Computed values

Task: estimate the ωB97M-V/SMD//B3LYP-D4 with no outer waters result for aqueous [Ru(C2H4NO2)(H2O)4]²⁺ (octahedral, doublet, ligand bound by 1 O on N and 1 carbonyl O, protonated at amide N; ligand, in any protonation state: acetohydroxamate).
Answer: Wiberg bond order from Ru to the ligand's O on N 0.71, Wiberg bond order from Ru to the ligand's carbonyl O 0.43, lowest Ru–O(H2O) WBI 0.29 and maximum ruthenium–water bond order (Wiberg) 0.37